Calculated properties

At the r2SCAN level, NiZn₄Zr (Pmma, orthorhombic) shows a shear modulus of 49 GPa and a Young's modulus (Y) of 131 GPa.